BaSrICl3 (R3m, No. 160)
functional: HSE06 hybrid DFT
remark: doubtful: the cell and its end members may not have kept one structure
ΔE_mix vs. R-3m BaSrCl4 and R-3m BaSrI4: 11.58 meV per atom

BaSrI2Cl2 (R3m, No. 160)
functional: HSE12
remark: doubtful: the cell and its end members may not have kept one structure
ΔE_mix vs. R-3m BaSrCl4 and R-3m BaSrI4: 81.42 meV per atom